First-principles data

PET-OMat-S (machine-learned potential) predicts that Cu5In (C2/m) (-1.5% biaxial strain in the (001) plane) (remark: without LO-TO splitting) has an ω_max(Γ) of 228 cm-1.